{"formula": "Lu₂TaNbO₈", "sg": "P2, No. 3", "xc": "HSE06", "remark": "doubtful: it includes the strain energy of another functional's geometry", "mixing energy relative to LuTaO₄ and LuNbO₄ in the P2/c structure [meV per atom]": 0.622}